First-principles data

crystal & symmetry & system & experiment & theory & remark & result \\
\hline
In2AlGa5P6Sb2 & Cm & - & - & DFT (PBEsol) & - & average volume per atom 23 A^3/atom \\
hexagonal Ni$_3$In & P6$_3$/mmc & Cu$_{\mathrm{Ni}}$, on 1 of 18 sublattice sites & - & DFT (PBEsol) & - & D(E) averaged from about 0.4 eV below to about 0.4 eV above E$_F$ 1.172 states/eV per atom; DOS spin polarization near E$_F$ -11.07 %; largest single-site spin moment (m$_{max}$) 0.122 μB \\
VPt3S8 & P-3m1 & Fe substituting for Pt (site 1 of 2), 1 in 9 & - & r2SCAN+rVV10 & doubtful: the run may have ended in a false, metastable or unconverged electronic or spin state & D(E) averaged from about 0.4 eV below to about 0.4 eV above E$_F$ 0.347 states/eV per atom; DOS spin polarization near E$_F$ 33.44 %; total magnetic moment per cell 5.062 μB; largest single-site spin moment (m$_{max}$) 1.745 μB \\
cubic V$_3$Ru & Fm-3m & (110) surface plane, slab thickness = 10.4 Å & - & r2SCAN+SOC & - & workfunction 4.7 eV \\
(100) orthorhombic Nb3MoCN2 surface & Immm & slab thickness = 4.4 Å & - & DFT (PBEsol) & - & specific surface energy 1.8 J/m² \\
tetragonal Mg$_4$ScSe$_5$ & I4/mmm & - & - & PET-OMat-S (machine-learned potential) & - & incompressibility 63 GPa \\
HfTaNb & I4mm & (100) surface, 5.0 Å film & - & DFT (PBEsol) & - & specific surface energy 2.2 J/m² \\
CuC$_2$NH$_2$Br & - & Te$_{\mathrm{Br}}$ in a sheet, 16.7% Te-doped & - & HSE06 hybrid DFT & doubtful & E$_{vac}$ − E$_{VBM}$ 5.0 eV \\
hexagonal strontium telluride & P6$_3$/mmc & (10-10) surface plane, slab thickness = 11.9 Å & - & DFT (PBEsol) & - & specific surface energy 0.5 J/m² \\
orthorhombic In$_3$Se$_2$S$_2$ & Imma & - & - & HSE06 hybrid DFT & - & theoretical band-gap energy 0.0 eV \\
cubic K$_2$NaIrH$_6$ & Fm-3m & Pt$_{\mathrm{Ir}}$, on 1 of 4 sublattice sites & - & r2SCAN meta-GGA & - & unit cell dimension a 8.066 Å; average nearest-neighbor distance at the 6-coordinate dopant site 1.667 Å; atomic volume change ΔΩ/Ω$_0$ 1.714 % \\
tetragonal Ti$_2$Co & I4/mcm & (100) surface plane, slab thickness = 8.7 Å & - & DFT (PBEsol) & - & D(E) averaged from about 0.2 eV below to about 0.2 eV above E$_F$ 1.307 states/eV per atom \\
tetragonal YAsTe & P4/nmm & V$_{\mathrm{Te}}$ (q = 0), 48-atom supercell & - & HISS & - & D(E) averaged from about 0.4 eV below to about 0.4 eV above E$_F$ 0.129 states/eV per atom \\
tetragonal CaRu$_2$GeAs & I4mm & (100) surface plane, slab thickness = 6.3 Å & - & vdW-DF3-opt2 & - & D(E) averaged from about 0.2 eV below to about 0.2 eV above E$_F$ 0.797 states/eV per atom \\
Cd3ZnSeTe3 & Pm & neutral Zn vacancy, 32-atom cell, from the pure elements & - & MACE-MPA-0 (machine-learned potential) & - & E$_{form}$ 1.5 eV \\
Ge3Sb2Se3Te3 & Cm & - & - & OFR2 & - & D(E) averaged from about 0.4 eV below to about 0.4 eV above E$_F$ 0.240 states/eV per atom \\
Sn2ZnO3 & Pmn21 & - & - & r2SCAN+D3(BJ) & - & directional harmonic mean hole mass ⟨1/m$_h$*⟩⁻¹ 0.505 m0 \\
kesterite Cu2ZnSnSe4 & I-4 & Pt substituting for Cu (site 1 of 2), 1 in 10 & - & vdW-DF3-opt2 & - & theoretical HOMO-LUMO gap 0.000 eV \\
hexagonal ordered Ti$_2$Sn$_{0.5}$Si$_{0.5}$N & P-6m2 & B$_{\mathrm{N}}$, on 1 of 8 sublattice sites & - & DFT (PBEsol) & - & D(E) averaged from about 0.4 eV below to about 0.4 eV above E$_F$ 0.528 states/eV per atom \\
Sc5Ru4In & P4/mmm & - & - & HISS & - & D(E) averaged from about 0.2 eV below to about 0.2 eV above E$_F$ 0.410 states/eV per atom \\
hexagonal Zr$_4$AlC$_2$Sb & P-6m2 & Al$_{\mathrm{Zr}}$ (q = 0) (site 2 of 2), 32 atoms per supercell, pure elements as reference & - & PET-OMat-S (machine-learned potential) & - & E$_{form}$ 2.1 eV \\
monoclinic cadmium metaniobate & C2/m & - & - & MS-PBEl & doubtful & average electron effective mass 1.91 m0 \\
rhombohedral FeCoPtNi & R3m & - & - & DFT (PBEsol) & - & D(E) averaged from about 0.2 eV below to about 0.2 eV above E$_F$ 1.208 states/eV per atom; mean Fermi speed 2.609 10⁵ m/s; DOS spin polarization near E$_F$ -69.41 %; largest single-site spin moment (m$_{max}$) 2.692 μB \\
PdGeSe$_4$ & - & 2D slab & - & r2SCAN+rVV10 & - & theoretical largest gap near E$_F$ 0.592 eV; theoretical HOMO-LUMO gap 0.592 eV \\
Sn3Ge5C2 & Imm2 & - & - & PET-OMAD-S (machine-learned potential) & - & incompressibility 78 GPa \\
BaMnS2O8 & R-3 & Cl substituting for O (3-fold site), 1 in 32 & - & r2SCAN meta-GGA & doubtful & total magnetic moment per cell 21 μB \\
tetragonal NbFeNiGa & I-4m2 & (100) surface plane, slab thickness = 3.8 Å & - & DFT (PBEsol) & - & workfunction 4.1 eV \\
β′-molybdic oxide & - & P$_{\mathrm{Mo}}$ (4-fold site), on 1 of 8 sublattice sites & undoped MoO3 (α): band gap = 3.0 eV (approximate, reported values vary from 2.7 to 3.2 eV) & HSE06 hybrid DFT & doubtful & theoretical largest gap near E$_F$ 1.726 eV \\
tetragonal CaZnGa$_3$ & I-4m2 & (100) surface plane, slab thickness = 8.3 Å & - & HSE06 hybrid DFT & doubtful: it includes the strain energy of another functional's geometry & specific surface energy 0.9 J/m² \\
AlIn2GaSe2S2 & Cm & - & - & rev-vdW-DF2 & doubtful & average electron effective mass 0.29 m0 \\
monoclinic Ca$_5$VO$_6$ & C2/m & S$_{\mathrm{O}}$ (site 1 of 2), on 1 of 24 sublattice sites & - & HSE06 hybrid DFT & not the ground state & theoretical largest gap near E$_F$ 2.744 eV; theoretical HOMO-LUMO gap 2.744 eV; total magnetic moment per cell 12 μB; largest single-site spin moment (m$_{max}$) 2.475 μB \\
monoclinic RhAu$_2$Bi$_4$ & C2/m & V$_{\mathrm{Rh}}$ (q = 0), 28-atom supercell & - & DFT (PBEsol) & - & D(E) averaged from about 0.4 eV below to about 0.4 eV above E$_F$ 0.478 states/eV per atom \\